First-principles data

CaRhO6I in P312 was studied in PBEsol+DMFT, where its largest lasting moment of a d shell in the paramagnet equals 0.000 μB and its largest instantaneous moment of a d shell equals 1.046 μB.
Ca4NPSe in Cmcm was studied in PBEsol, where its bulk modulus equals 60 GPa.
tetragonal NiPdGe in P4/nmm was studied in PET-OMat-S (machine-learned potential), where its lowest optical phonon at the zone centre (negative if imaginary) equals 93.14 cm⁻¹.
rhombohedral Ga3In4P3As4 in R3m (+3% [0001] uniaxial strain, lateral dimensions fixed) was studied in PET-OMat-S (machine-learned potential), where its energy relative to the unstrained cell equals 8.086 meV/atom and its uniaxial stress, positive in tension equals 3.285 GPa.